Calculated properties

DFT (r2SCAN) gives silver on the gallium site in indium gallium zinc oxide (ZnInGaO$_4$) in R3m (ordered model, charge q = 0) an on-site force constant of Ag (softest direction) of 12.9 eV/Å², an on-site force constant of Ag (intermediate direction) of 12.9 eV/Å² and an on-site force constant of Ag (stiffest direction) of 30.5 eV/Å².
DFT (r2SCAN) predicts that Ag on Zn's site in wurtzite ZnO in P63mc (charge -1) (remark: rough, as an atom is too loosely held to be harmonic) has an on-site force constant of Ag (softest direction) of 3.9 eV/Å², an on-site force constant of Ag (intermediate direction) of 3.9 eV/Å² and an on-site force constant of Ag (stiffest direction) of 5.2 eV/Å².